Computed values

| compound | space group | case | theory | remark | result |
|---|---|---|---|---|---|
| RhPCl2 | - | Te substituting for P in a sheet, 1 in 9 | DFT-HSE06 | doubtful | CBM depth below vacuum 5.14 eV |
| Mg2CdZn5O8 | P3m1 | - | GW (G0W0@PBE) | - | theoretical maximum gap around the Fermi energy 1.385 eV; theoretical energy gap between occupied and unoccupied states 1.385 eV |